First-principles data

According to r²SCAN+rVV10, a short-circuited W(110)/Hf₀.₅Zr₀.₅O₂(001)/W(110) capacitor with a polar Pca2_1 film (abrupt-interface single-domain slab with 8 cation planes, ordered cation arrangement, film lattice imposed in plane on bcc W, zero of polarization at cubic fluorite, 1/2 H inserted at the top interface per topmost cation, P toward the bottom electrode) (remark: not checked against measurements) has a top-interface n-type SBH change from its stoichiometric value of 0.20 eV.